Calculated properties

yttrium nickel palladium silicide Y4Ni3PdSi2 (Cm) by DFT (LDA) (remark: doubtful: it includes the strain energy of another functional's geometry) → energy relative to the composition-weighted average of Y2Ni2Si and Y2Pd2Si in their Immm forms 4.363 meV per atom